cubic Cu6TaNbSe8 (F-43m, cubic), selenium vacancy, site 16e at 0.62 0.62 0.62 / r2SCAN with HSE06 band edges / emission FWHM at 300 K for electron capture in charge state +1: 0.33 eV
niobium trisulphide-I (P-1, triclinic), phosphorus substituting for sulfur, site 2i at 0.04 0.13 0.84 / r2SCAN+rVV10 with HSE06 band edges / luminescence band width at 300 K for capture of a hole by the defect with charge -1: 0.25 eV